First-principles data

Task: estimate the TM result for Mo3P (Pm-3n) (on the lattice of V3P).
Answer: density of states N(E) averaged over approximately E<sub>F</sub> ± 0.2 eV 0.471 states/eV per atom

Q: What does HSE12 give for V2NbSi2 (P4/mbm) (on the lattice of Ti2NbSi2)?
A: The density of states N(E) averaged over approximately E<sub>F</sub> ± 0.2 eV is 0.470 states/eV per atom.

Q: What does GGA-PBEsol give for IrAl2 (Immm) (on the lattice of NiAl2)?
A: The density of states N(E) averaged over approximately E<sub>F</sub> ± 0.2 eV is 0.319 states/eV per atom and the average band velocity magnitude at E<sub>F</sub> is 5.497 10⁵ m/s.

Task: estimate the PBEsol+SOC result for Nb<sub>2</sub>MoAu (Fm-3m).
Answer: density of states N(E) averaged over approximately E<sub>F</sub> ± 0.2 eV 0.972 states/eV per atom and average band velocity magnitude at E<sub>F</sub> 3.232 10⁵ m/s